Compound; Symmetry; Method; Result
AuMo2S4Br; Pmm2; r²SCAN+rVV10; "lowest optical vibration at Γ 15 cm⁻¹; highest vibration at Γ, with the longitudinal shift 472 cm⁻¹"
Ca1 Cu2 S2; I41/amd; lattice dynamics at Γ (perturbation theory in HSE06, with r²SCAN's k-mesh correction); "lowest optical vibration at Γ 32 cm⁻¹; highest vibration at Γ, without the longitudinal shift 403 cm⁻¹"
C1 O3 Pb1; R3m; r²SCAN+rVV10; "lowest optical vibration at Γ 94 cm⁻¹; highest vibration at Γ, with the longitudinal shift 1502 cm⁻¹"
As2 Ge1 Te4; R-3m; r²SCAN+rVV10; "lowest optical vibration at Γ -64 cm⁻¹; highest vibration at Γ, with the longitudinal shift 197 cm⁻¹"
B1 Cr1 O3; R-3c; r²SCAN+U; "lowest optical vibration at Γ 274 cm⁻¹; highest vibration at Γ, without the longitudinal shift 1263 cm⁻¹"
tetragonal TlInSe2; -; r²SCAN+rVV10; "lowest optical vibration at Γ 21 cm⁻¹; highest vibration at Γ, with the longitudinal shift 235 cm⁻¹"
(H3O)Cl·H2O; Pm; r²SCAN+rVV10; "lowest optical vibration at Γ 115 cm⁻¹; highest vibration at Γ, with the longitudinal shift 3521 cm⁻¹"
Ge1 Mn1 N2; P-4m2; r²SCAN+rVV10; "lowest optical vibration at Γ 173 cm⁻¹; highest vibration at Γ, without the longitudinal shift 685 cm⁻¹"
N2 Sr1 Ti1; P4/nmm; r²SCAN; "lowest optical vibration at Γ 112 cm⁻¹; highest vibration at Γ, without the longitudinal shift 816 cm⁻¹"
Rb2 Se4 Te1; C2/m; r²SCAN+rVV10; "lowest optical vibration at Γ 41 cm⁻¹; highest vibration at Γ, with the longitudinal shift 256 cm⁻¹"
AuCl; P21/m; r²SCAN+D4; "lowest optical vibration at Γ 15 cm⁻¹; highest vibration at Γ, without the longitudinal shift 329 cm⁻¹"
H2 O2 Pb1; Fdd2; r²SCAN+rVV10; "lowest optical vibration at Γ 54 cm⁻¹; highest vibration at Γ, with the longitudinal shift 3562 cm⁻¹"
AlPO4-34; R-3; r²SCAN+rVV10; "lowest optical vibration at Γ 36 cm⁻¹; highest vibration at Γ, with the longitudinal shift 1256 cm⁻¹"
Cd1 Mg3 S4; Cmmm; r²SCAN+rVV10; "lowest optical vibration at Γ 92 cm⁻¹; highest vibration at Γ, without the longitudinal shift 335 cm⁻¹"
Hg1 Li2 Sc2 Te5; R3m; r²SCAN+rVV10; "lowest optical vibration at Γ 22 cm⁻¹; highest vibration at Γ, with the longitudinal shift 329 cm⁻¹"